With PBE+D3, we obtain for a neutral aluminum vacancy defect (site 4 of 5) in Al₅GaSb₆ (Pm, no. 6) (pure-element reservoirs, 24-atom supercell) (remark: doubtful: it includes the strain energy of another functional's geometry) a formation energy of 2.24 eV.
Calculations on the (010) NbW surface (Cmme, no. 67) (9.1 Å thick film) with PET-OMAD-S (machine-learned potential) yield a surface energy σ of 2.79 J/m2.
Calculations on a sheet of Ge₂SSe (P2₁/m, no. 11) (3L) with rev-vdW-DF2 yield an electron affinity (EA) of 3.78 eV.
With r2SCAN+D3(BJ), we obtain for a sheet of Br₂GeLa₂ (R3̄m, no. 166) (2L) a calculated Eg^dir of 0.697 eV.
Calculations on the (112̄0) AlN₃ScY surface (P3m1, no. 156) (7.9 Å thick film) with LDA yield an average nearest-neighbor distance ⟨dNN⟩ of 2.046 Å, a distance between the top and bottom atomic planes of the slab of 6.819 Å and a minimum atomic pair distance r_min of 1.857 Å.
With PBEsol, we obtain for O₃S₃W₂ (Fmmm, no. 69) (remark: doubtful: the cell and its end members may not have kept one structure) a mixing energy relative to WO₃ and WS₃ in the Pm3̄m structure of 67.03 meV atom⁻¹.
Calculations on Al₂As₃Ga₃P₂ (R3m, no. 160) with PBE+D3 yield a calculated Eg^dir of 0.898 eV.
Calculations on a neutral cesium interstitial in CsGaS₂-mC16 (C2/c, no. 15) (periodic cell with 32 atoms) with PBE yield a largest host-atom relaxation distance of 1.575 Å.
With PBE+D3(BJ), we obtain for F substituting for S in 2H-WS2 (P63/mmc) (under +2.4% of biaxial strain in the (0001) plane, 1 in 16) a ΔE_sub of 0.63 eV.
With vdW-DF-C09, we obtain for A-type Lu2O3 (P-3m1) an electron effective mass of 0.41 m₀.
Calculations on O₄SiSn (I4₁/amd, no. 141) with HSE06@PBE yield a calculated band gap of 3.72 eV.
Calculations on TaTiW₂ (Cmm2, no. 35) with SevenNet-0 (machine-learned potential) yield a Voigt–Reuss–Hill shear modulus of 29.86 GPa, a Hill-averaged Young's modulus of 85.37 GPa, a Poisson's ratio (Hill) of 0.430, a polycrystalline longitudinal elastic wave velocity vl of 4.040 km s⁻¹, a polycrystalline transverse sound velocity of 1.419 km s⁻¹ and a θD^el of 187.9 K.
With PW91, we obtain for the (101̄0) wurtzite FH₄N surface (7.5 Å thick film) an electron affinity (EA) of 1.22 eV.
Calculations on an aluminum substitutional on lithium in Ag₄LiMg₃ (Im3̄m, no. 229) (substituted fraction x = 1/4) with PBE (remark: doubtful) yield a ΔE_sub of 0.16 eV.
With r2SCAN+D3(BJ), we obtain for Ta substituting for W (site 2 of 2) in NbW2ReS8 (Pmm2) (1 in 4) a ΔE_sub of -0.81 eV.
With HSE06, we obtain for a sheet of FeC2N2Te2 (C2/m) (1 layer) an electron affinity (EA) of 2.72 eV.
Calculations on neutral carbon on the silicon site (site 2 of 4) in C₂SiTi (P3m1, no. 156) (pure-element reservoirs, 48-atom supercell) with LDA (remark: doubtful: it includes the strain energy of another functional's geometry) yield a formation energy of 4.49 eV.
Calculations on Se substituting for Te in ZrGeTe (P4/nmm) (1 in 8) with PBE yield a ΔE_sub of -0.65 eV.
With PBE, we obtain for Al₃As₃InN (Pmm2, no. 25) an average volume per atom of 21.1 Å3/atom.
Calculations on the (100) CoO₄SrY surface (I4mm, no. 107) (5.5 Å thick film) with MACE-MPA-0 (machine-learned potential) yield a surface energy σ of 1.04 J/m2.
Calculations on a sheet of tetradymite Bi₂STe₂ (number of layers: 1) with LDA yield a cleavage energy Ecl of 0.25 J/m2.
With PBE+D3(BJ), we obtain for a neutral N vacancy in GaAlNAs (P3m1) (36-atom cell, from the pure elements) (remark: doubtful: it includes the strain energy of another functional's geometry) a formation energy of 1.40 eV.
With HSE06@PBE, we obtain for a neutral Ga-on-Al antisite (site 2 of 2) in InGaAl2O6 (R3) (40-atom cell) a calculated maximum bandgap in the neighbourhood of the Fermi energy of 4.529 eV and a calculated gap between the highest occupied and lowest unoccupied levels of 4.529 eV.
With PBE, we obtain for InGa3Sb2As2 (Amm2) an average volume per atom of 28.3 Å3/atom.